{"compound": "Nb6AsP5", "space_group": "#8", "system": "-1% strain applied along the [001] axis", "method": "PBE", "calculated band-gap energy [eV]": 0.00}
{"compound": "lutetium gallium oxide LuGaO3", "space_group": "#156", "system": "-2.4% equibiaxial strain in (0001)", "method": "GW (G0W0 from PBE)", "remark": "doubtful: the step to a band edge, which was taken from another method's bands, may not hold here", "calculated band-gap energy [eV]": 0.25}
{"compound": "lithium tantalum vanadium oxide Li2TaVO6", "space_group": "#146", "system": "with the lattice vectors of Li2TaNbO6", "method": "PBE", "calculated band-gap energy [eV]": 2.43}
{"compound": "NiHI", "space_group": "#194", "system": "+0.75% strain applied along the [0001] axis", "method": "LDA", "calculated band-gap energy [eV]": 0.00}
{"compound": "yttrium scandium gallium nitride YScGaN3", "space_group": "#156", "method": "WC", "calculated band-gap energy [eV]": 0.73}
{"compound": "CsCdF2I", "space_group": "#47", "system": "(001) in-plane biaxial strain of +1%, no out-of-plane cell relaxation", "method": "PBE0@PBE", "calculated band-gap energy [eV]": 3.87}
{"compound": "Cd2SSe", "space_group": "P3m1", "method": "PBEsol", "calculated band-gap energy [eV]": 0.57}
{"compound": "hexagonal InGaO3", "space_group": "P63/mmc", "system": "-4.5% biaxial strain in the (11-20) plane, other dimensions held", "lab value": "unstrained InGaO3 (β-Ga2O3 type, C2/m): band gap 3.3 eV (approximate)", "method": "HSE06@PBE", "calculated band-gap energy [eV]": 4.13}
{"compound": "TiGeC2", "space_group": "#186", "system": "(0001) in-plane biaxial strain of +1.6%, no out-of-plane cell relaxation", "method": "PBE0", "calculated band-gap energy [eV]": 2.79}
{"compound": "Ag2FBr", "space_group": "#38", "system": "at 12 gigapascals", "method": "optB88-vdW", "calculated band-gap energy [eV]": 0.00}
{"compound": "Sb4SeTe5", "space_group": "P1", "system": "-0.5% biaxial strain in the (010) plane", "method": "r2SCAN+D3(BJ)", "calculated band-gap energy [eV]": 0.24}
{"compound": "lutetium bismuth titanium oxide LuBiTi2O6", "space_group": "#123", "system": "at 4 gigapascals", "method": "r2SCAN", "calculated band-gap energy [eV]": 0.00}
{"compound": "ZrGeSiO6", "space_group": "#3", "method": "PBEsol", "calculated band-gap energy [eV]": 4.47}
{"compound": "HfTiO4", "space_group": "I41/a", "lab value": "HfTiO4 (orthorhombic, Pbcn): optical gap 3.42 eV (film, annealed, indirect allowed transition, XPS Hf:Ti 0.38:0.62, optical absorption)", "method": "HSE06", "calculated band-gap energy [eV]": 4.91}
{"compound": "Co2CuNi", "space_group": "Cmmm", "method": "PW91", "calculated band-gap energy [eV]": 0.00}
{"compound": "lithium aluminum nickel oxide Li3Al2NiO6", "space_group": "#12", "method": "MS2", "calculated band-gap energy [eV]": 0.97}